Calculated properties

tetragonal AgScSe2 in I4_1/amd, no. 141 by DFT-r2SCAN → crystal density 5.80 g/cm3, energy relative to competing phases 63 meV/atom, cohesive energy 4.21 eV atom⁻¹; vs expt.: AgScSe2 (orthorhombic, AgErSe2 type, P212121): density 5.33 g/cm³ (X-ray density)
rhombohedral LaSm(BO3)2 in R-3, no. 148 by DFT-HSE06 → crystal density 5.06 g/cm3, energy relative to competing phases 49 meV/atom
PdO2 in Pnma by r2SCAN+rVV10 → crystal density 7.11 g/cm3, energy relative to competing phases 18 meV/atom, cohesive energy 3.87 eV atom⁻¹; vs expt.: PdO2 (rutile, P42/mnm): density 7.44 g/cm³ (powder, pycnometric)
orthorhombic Sm3Ni6Sb5 in Pmmn, no. 59 by r2SCAN+rVV10 → crystal density 8.91 g/cm3, energy relative to competing phases -1 meV/atom, N(E_F) 0.51 per eV per atom
tetragonal Nb4N5 in I4/m, no. 87 by DFT-r2SCAN → crystal density 7.24 g/cm3, cohesive energy 6.75 eV atom⁻¹, N(E_F) 0.197 per eV per atom
MoRuGe in F-43m by DFT-r2SCAN → crystal density 8.94 g/cm3, energy relative to competing phases 47 meV/atom, cohesive energy 5.41 eV atom⁻¹
trigonal MgTi4S7 in P-3m1, no. 164 by r2SCAN+rVV10 → crystal density 3.38 g/cm3, energy relative to competing phases 140 meV/atom, cohesive energy 5.12 eV atom⁻¹, N(E_F) 0.38 per eV per atom
hexagonal molybdenum monoarsenide (MoAs) in P-6m2, no. 187 by DFT-r2SCAN → crystal density 8.79 g/cm3, energy relative to competing phases 37 meV/atom, cohesive energy 4.51 eV atom⁻¹, N(E_F) 0.42 per eV per atom
RbSi2 in P-3m1 by rev-vdW-DF2 → crystal density 2.92 g/cm3, energy relative to competing phases 75 meV/atom, N(E_F) 0.37 per eV per atom
trigonal Li15Mg9Pd11AgSn12 in P3m1, no. 156 by DFT-PBEsol → crystal density 6.35 g/cm3, energy relative to competing phases 0 meV/atom, N(E_F) 0.29 per eV per atom
monoclinic molybdenum trioxide (MoO3) in P2/c, no. 13 by DFT-r2SCAN → crystal density 4.41 g/cm3, energy relative to competing phases -33 meV/atom, cohesive energy 5.61 eV atom⁻¹; vs expt.: MoO3 (Pnma): density 4.7 g/cm³ (given as relative density); MoO3 (orthorhombic, Pnma): cohesive energy 2136 kJ/mol, or 5.535 eV per atom (atomization energy at 0 K)
orthorhombic LiCu2GaTi2O8 in Imm2, no. 44 by r2SCAN+U → crystal density 4.80 g/cm3, energy relative to competing phases 65 meV/atom
triclinic TeS2O8 in P-1, no. 2 by r2SCAN+rVV10 → crystal density 3.70 g/cm3, energy relative to competing phases 6 meV/atom, cohesive energy 4.09 eV atom⁻¹
orthorhombic Li5Zn2Ni3In5O15 in Cmcm, no. 63 by DFT-r2SCAN → crystal density 6.16 g/cm3, energy relative to competing phases 24 meV/atom, cohesive energy 4.37 eV atom⁻¹
tetragonal Rh5AgIn4 in P4/m, no. 83 by DFT-r2SCAN → crystal density 11.03 g/cm3, energy relative to competing phases 10 meV/atom, cohesive energy 4.35 eV atom⁻¹, N(E_F) 0.28 per eV per atom
cubic Zr3TiNb2N in Fd-3m, no. 227 by DFT-r2SCAN → crystal density 6.99 g/cm3, energy relative to competing phases 100 meV/atom, cohesive energy 6.14 eV atom⁻¹, N(E_F) 0.85 per eV per atom